Within r2SCAN+rVV10, ordered Sn$_{0.75}$Ge$_{0.25}$Te (space group P4/mmm) is found to have an Im ε$_{inter}$ at ħω = 0.5 eV of 21, an Im ε$_{inter}$ at ħω = 0.75 eV of 41, an Im ε$_{inter}$ at ħω = 1 eV of 60, an Im ε$_{inter}$ at ħω = 1.25 eV of 70, an Im ε$_{inter}$ at ħω = 1.5 eV of 86 and an Im ε$_{inter}$ at ħω = 2 eV of 40. Ce3GaBr3 (space group Pm-3m) was studied in r2SCAN+rVV10, where its Im ε$_{inter}$ at ħω = 0.5 eV equals 21, its Im ε$_{inter}$ at ħω = 0.75 eV equals 14, its Im ε$_{inter}$ at ħω = 1 eV equals 15, its Im ε$_{inter}$ at ħω = 1.25 eV equals 11, its Im ε$_{inter}$ at ħω = 1.5 eV equals 12 and its Im ε$_{inter}$ at ħω = 2 eV equals 7.4.